DFT results

Within r²SCAN, CuZnW2O8 (P1) (remark: without LO-TO splitting) is found to have a highest-frequency Γ mode without LO–TO splitting of 897 cm⁻¹.

Within r²SCAN, Zn2PN3 (Cmc21) (remark: without LO-TO splitting) is found to have a highest-frequency Γ mode without LO–TO splitting of 991 cm⁻¹.